First-principles data

Calculations on LaTa2O6 (C2/m) with r2SCAN+rVV10 yield a theoretical band gap of 0.00 eV.
With r2SCAN+rVV10, we obtain for tetragonal Ge3 Rb1 Rh4 (P4/mmm) a bulk modulus K of 56 GPa.
Calculations on the (10-17) surface of Mg2Ni3Pt (R-3m) with r²SCAN yield a work function of 4.02 eV.
Calculations on Ag2HgSnTeSe3 (Cm) with the study of doping limits (r2SCAN+rVV10, against HSE06's band edges) yield an n-type doping limit below the CBM of -0.22 eV and a Fermi-level limit for hole doping, measured upward from the top of the valence band of 0.12 eV.
Calculations on the (1 1 1) facet of cubic Al7 Cu24 Pb1 (Fm$\bar{3}$m) with r²SCAN yield an E$_{surf}$ of 1.51 J/m².
With HSEsol, we obtain for monoclinic Al1 Cd11 P1 Te15 Zn4 (Cm) a mass per unit volume of 5.72 g/cm^3 and an energy above the convex hull of competing phases of 44 meV/atom.
Calculations on trigonal Co3 Ga1 Ti2 (P$\bar{3}$m1) with r²SCAN yield a bulk modulus K of 179 GPa.
Calculations on rhombohedral In2 Se2 Te1 (R3m) with r²SCAN yield a total magnetic moment per atom of 0.00 μB/atom.